Calculations on a (101̄0)-oriented surface of wurtzite tin monocarbide (9.2 Å film, hydrogen-capped) with PW91 yield an electron affinity of 2.34 eV.
Calculations on a (112̄0)-oriented surface of In₂Ga₃P₅ (R3m) (4.0 Å film) with DFT (LDA) yield an electron affinity of 3.86 eV.
Calculations on the (010) surface of TeO2 (P212121) (7.4 Å film) with DFT-PBEsol yield an electron affinity of 2.65 eV.
Calculations on a (010)-oriented surface of SnGeTe₂ (Cm) (6.4 Å film) with revPBE yield an electron affinity of 3.93 eV.